First-principles data

## Ir$_2$Pt (Immm, no. 71)
BEEF-vdW results
density of states within about 0.2 eV of the Fermi energy: 1.371 states/eV per atom
Fermi velocity averaged over the Fermi surface: 4.130 10⁵ m/s

## HfNbC$_2$ (R-3m, no. 166), +3% biaxial strain in the (11-20) plane, other dimensions held
rSCAN results
theoretical band gap: 0.00 eV

## BaSrCrTaO6 (F-43m), at 6 GPa
DFT-PBEsol results
remark: not the ground state; without LO-TO splitting
highest phonon wavenumber at q = 0 (without LO–TO splitting): 845 cm^-1

## Cd$_3$Hg$_2$Zn$_3$S$_8$ (P3m1, no. 156), -3% biaxial strain in the (0001) plane, other dimensions held
r2SCAN+D4 results
theoretical smallest valence-to-conduction band gap at the same k-point: 1.029 eV

## BaAgBiTe3 (P21/m)
DFT (LDA) results
remark: doubtful: it includes the strain energy of another functional's geometry
ΔH$_f$: -0.67 eV/atom

## Sr$_2$RuInO$_6$ (Fm-3m, no. 225), on the lattice of Sr2RuAlO6
HSE12s results
net magnetic moment μ: 0.30 Bohr magnetons per atom

## Mg2BeS3 (Cc)
r2SCAN+D3(BJ) results
theoretical smallest valence-to-conduction band gap at the same k-point: 4.048 eV

## RuRhGa$_2$ (P4/mmm, no. 123)
PET-OMat-S (machine-learned potential) results
single-crystal elastic constant C44: 80.24 GPa
VRH Poisson's ratio: 0.307
polycrystalline P-wave velocity: 5.417 km s⁻¹
v$_t$ (polycrystal): 2.856 km s⁻¹
Debye temperature derived from elastic moduli: 395.4 K

## BaSr$_3$H$_6$Br$_2$ (Cm, no. 8)
DFT-r2SCAN results
ε(0): 11.1

## alpha-Bi$_2$Te$_3$, at 1.5 GPa
rVV10 results
theoretical smallest valence-to-conduction band gap at the same k-point: 0.204 eV
experimental value: Bi2Te3 (R-3m) at ambient pressure: smallest direct gap = 0.18 eV

## BaMgCu$_2$V$_2$O$_8$ (P-3, no. 147)
PET-OMAD-S (machine-learned potential) results
single-crystal elastic constant C44: 43.48 GPa
VRH Poisson's ratio: 0.333
polycrystalline P-wave velocity: 5.674 km s⁻¹
v$_t$ (polycrystal): 2.837 km s⁻¹
Debye temperature derived from elastic moduli: 411.7 K

## BeCu2GeTeSe3 (P1)
DFT-HSE06 results
ΔH$_f$: -0.44 eV/atom

## Mg2ScTaO6 (R3), -0.75% biaxial strain in the (0001) plane
r2SCAN+rVV10 results
atomic volume: 10.8 Å³/atom

## MgAcGeBr (R-3m), at 1 GPa
HSE06+D3(BJ) results
lowest zone-center optical phonon frequency (negative if imaginary): 40.15 cm^-1

## Mg$_2$Sc$_6$O (Fm-3m, no. 225)
MACE-MPA-0 (machine-learned potential) results
atomic volume: 21.1 Å³/atom

## Pt3STe5 (R3)
rVV10 results
ΔH$_f$: -0.34 eV/atom

## NaTl$_2$AlF$_6$ (Fm-3m, no. 225)
BLYP results
single-crystal elastic constant C44: 19.79 GPa
VRH Poisson's ratio: 0.320
polycrystalline P-wave velocity: 3.252 km s⁻¹
v$_t$ (polycrystal): 1.672 km s⁻¹
Debye temperature derived from elastic moduli: 222.1 K

## Pd3PtAs8 (R-3)
DFT-PBEsol results
atomic volume: 17.9 Å³/atom

## MnCuFe2Pt2Ni6 (I4mm)
DFT-PBEsol results
atomic volume: 11.7 Å³/atom

## Ba4AuGa (P4/mmm)
DFT-PBEsol results
ρλ along the c-axis: 38.42 10⁻¹⁶ Ω m²
VRH Poisson's ratio: 0.259
polycrystalline P-wave velocity: 2.332 km s⁻¹
v$_t$ (polycrystal): 1.331 km s⁻¹
Debye temperature derived from elastic moduli: 128.6 K

## AuIn (I41/amd)
PET-OMAD-S (machine-learned potential) results
ΔH$_f$: -0.10 eV/atom
experimental value: AuIn (phase not stated): formation enthalpy = -10.8 kcal/mol (298.15 K)

## CdIn$_2$PbO$_6$ (R3, no. 146)
r2SCAN+rVV10 results
orientationally averaged effective hole mass (harmonic average): 2.338 m0

## InSb (Cmcm, no. 63), +2.4% biaxial strain in the (010) plane
r2SCAN+D3(BJ) results
density of states within about 0.4 eV of the Fermi energy: 0.399 states/eV per atom

## cubic GaN, +4.5% shear strain between [110] and [001]
DFT-r2SCAN results
mean nearest-neighbour distance: 1.931 Å
minimum distance from Ga to its nearest neighbors: 1.931 Å
maximum distance from Ga to its first-shell neighbors: 1.966 Å

## CaMg2Al2 (I4/mmm)
DFT-HSE06 results
lowest zone-center optical phonon frequency (negative if imaginary): 132.3 cm^-1

## Ga2TeS (P-3m1), +2.25% shear strain between [1-100] and [0001]
PET-OMat-S+D3(BJ) (machine-learned potential) results
remark: without LO-TO splitting
highest phonon wavenumber at q = 0 (without LO–TO splitting): 301 cm^-1

## V$_5$Cr (Cmmm, no. 65)
DFT-PBEsol results
Debye temperature derived from elastic moduli: 316.5 K

## Pd$_2$CuSn$_4$ (R-3m, no. 166)
HISS results
atomic volume: 20.6 Å³/atom

## CuAgHgI$_4$ (I-4, no. 82)
DFT-r2SCAN results
orientationally averaged effective hole mass (harmonic average): 0.600 m0
frequency of the highest optical mode at Γ in the computed cell: 139.2 cm^-1
mixing enthalpy with respect to I-42m Ag$_2$HgI$_4$ and I-42m Cu$_2$HgI$_4$: -1.659 meV atom⁻¹

## TaCoGe (P4/nmm, no. 129)
DFT-r2SCAN results
cell parameter a: 3.674 Å
c-axis length: 6.203 Å
theoretical density: 12.39 g/cm³
mean nearest-neighbour distance: 2.467 Å
minimum distance from Ta to its nearest neighbors: 2.650 Å
maximum distance from Ta to its first-shell neighbors: 2.751 Å

## Y2PdGe (Amm2)
PET-OMat-S (machine-learned potential) results
modulus of rigidity (Hill average): 37.77 GPa
Hill-averaged Young's modulus: 97.72 GPa
VRH Poisson's ratio: 0.294
polycrystalline P-wave velocity: 4.481 km s⁻¹
v$_t$ (polycrystal): 2.422 km s⁻¹
Debye temperature derived from elastic moduli: 282.9 K

## BeCdSe$_2$ (P-4m2, no. 115), +1% biaxial strain in the (001) plane, other dimensions held
PET-MAD-S 1.6+D3(BJ) (machine-learned potential) results
strain energy per atom: 1.774 meV atom⁻¹
mean in-plane stress (negative in compression): 1.262 GPa